First-principles data

crystal	symmetry	case	theory	remark	result
BN	F-43m	C on N's site next to interstitial H, charge -1, spin 1/2, about Cs symmetry, nucleus: N with 4 B at 1.55 to 1.56 Å, 3.61 Å from the atom with the most spin, mean of 2 alike	r²SCAN on HSE06 geometries	this charge is never the stable one; in a test radical the isotropic part was over 25% off the all-electron value	isotropic ¹⁴N hyperfine coupling a 16.0 MHz; axial ¹⁴N hyperfine coupling b (A∥ = a + 2b) 0.45 MHz
wurtzite aluminum nitride	-	Ge_Al–Be_Al complex, charge +1, spin 1/2, about C1 symmetry, nucleus: N with 4 Al at 1.89 to 1.90 Å, 2.88 Å from the atom with the most spin	HSE06	-	isotropic ¹⁴N hyperfine coupling a 3.62 MHz; axial ¹⁴N hyperfine coupling b (A∥ = a + 2b) 2.51 MHz; quadrupole coupling eQVzz/h of ¹⁴N 0.20 MHz; field-gradient asymmetry η 0.34; net spin on the atom (in its Voronoi cell) 0.043 electrons; net s spin on the atom (in its PAW sphere) 0.002 electrons
hexagonal gallium nitride	-	Sc_Ga–Li_Ga complex, charge 0, spin 1, about Cs symmetry, nucleus: N with 2 Ga at 1.89 Å, 1 Li at 1.94 Å and 1 Sc at 2.02 Å, 3.29 Å from the atom with the most spin	PBEsol on HSE06 geometries	-	isotropic ¹⁴N hyperfine coupling a 2.81 MHz; axial ¹⁴N hyperfine coupling b (A∥ = a + 2b) 2.78 MHz; quadrupole coupling eQVzz/h of ¹⁴N 1.53 MHz; net spin on the atom (in its Voronoi cell) 0.141 electrons